Computed values

LiScSnPbO6 (R3) was studied in r2SCAN meta-GGA, where its volume equals 12 Å³/atom.